{"compound": "AgCl₆KPu", "space_group": "P3̄1c", "method": "r2SCAN+rVV10 shifted to the HSE06 gap", "long-wavelength refractive index": 1.82, "high-frequency dielectric constant": 3.30, "index of refraction n for 589 nm light": 1.97, "birefringence in the long-wavelength limit": 0.093, "birefringence Δn at 589 nm": 0.396, "E_onset (direct absorption, α = 1/μm) [eV]": 1.90}
{"compound": "hexagonal P4O10", "space_group": "R3c", "expt.": "refractive index 1.47 (hexagonal), size of the birefringence 0.002 (hexagonal)", "method": "r2SCAN+rVV10 shifted to the HSE06 gap", "long-wavelength refractive index": 1.56, "high-frequency dielectric constant": 2.42, "index of refraction n for 589 nm light": 1.57, "birefringence in the long-wavelength limit": 0.000, "birefringence Δn at 589 nm": 0.000, "Abbe value": 78}
{"compound": "Cl₆OsTl₂", "space_group": "C2/m", "method": "r2SCAN+rVV10 shifted to the HSE06 gap", "long-wavelength refractive index": 2.27, "high-frequency dielectric constant": 5.16, "index of refraction n for 589 nm light": 2.20, "birefringence in the long-wavelength limit": 0.179, "birefringence Δn at 589 nm": 0.557, "E_onset (direct absorption, α = 1/μm) [eV]": 1.48}
{"compound": "CsF₆RbSe", "space_group": "P3m1", "method": "r2SCAN shifted to the HSE06 gap", "long-wavelength refractive index": 1.62, "high-frequency dielectric constant": 2.64, "index of refraction n for 589 nm light": 1.65, "birefringence in the long-wavelength limit": 0.043, "birefringence Δn at 589 nm": 0.045, "Abbe value": 39}
{"compound": "Cu₆La₄MgS₁₀", "space_group": "P1̄", "method": "r2SCAN shifted to the HSE06 gap", "long-wavelength refractive index": 2.73, "high-frequency dielectric constant": 7.45, "index of refraction n for 589 nm light": 2.97, "birefringence in the long-wavelength limit": 0.071, "birefringence Δn at 589 nm": 0.102, "E_onset (direct absorption, α = 1/μm) [eV]": 2.77}
{"compound": "CeCl₆MgTl", "space_group": "P3̄1c", "method": "r2SCAN+U shifted to the HSE06 gap", "long-wavelength refractive index": 1.64, "high-frequency dielectric constant": 2.69, "index of refraction n for 589 nm light": 1.66, "birefringence in the long-wavelength limit": 0.015, "birefringence Δn at 589 nm": 0.016, "Abbe value": 53}
{"compound": "Co₅FeO₁₂", "space_group": "C2/m", "method": "r2SCAN+U+rVV10 shifted to the HSE06 gap", "long-wavelength refractive index": 2.91, "high-frequency dielectric constant": 8.48, "index of refraction n for 589 nm light": 3.50, "birefringence in the long-wavelength limit": 0.749, "birefringence Δn at 589 nm": 1.137, "E_onset (direct absorption, α = 1/μm) [eV]": 2.21}
{"compound": "KBi(IO3)3(OH)", "space_group": "P-1", "method": "r2SCAN shifted to the HSE06 gap", "long-wavelength refractive index": 2.01, "high-frequency dielectric constant": 4.05, "index of refraction n for 589 nm light": 2.07, "birefringence in the long-wavelength limit": 0.150, "birefringence Δn at 589 nm": 0.166, "Abbe value": 23}